First-principles data

Crystal  Space group  System  Theory  Result
tetragonal Nb2FePtSn2  #122  -  DFT-PBEsol  elastic constant C13 118.8 GPa; elastic constant C33 278.9 GPa; elastic constant C44 69.81 GPa; Poisson's ratio (Hill average) 0.321; longitudinal speed of sound in a polycrystal 5.160 km/s; transverse speed of sound in a polycrystal 2.648 km/s
monoclinic Ag2ZnSiS4  #7  uniaxial [001] strain of -1%  DFT (LDA)  volume 19.8 Å³ per atom